DFT results

r2SCAN gives a dilute solid solution of bismuth in Zr2Mo2C3 (#12) a solution enthalpy ΔH_sol of bismuth of 4.84 eV, a Bi solution enthalpy at saturation of 4.84 eV and a ΔV_rel(Bi) of 7.4 Å³.
r2SCAN gives a dilute solid solution of bismuth in CoNi3Si4 (#6) a solution enthalpy ΔH_sol of bismuth of 2.58 eV, a Bi solution enthalpy at saturation of 2.58 eV and a ΔV_rel(Bi) of 13.5 Å³.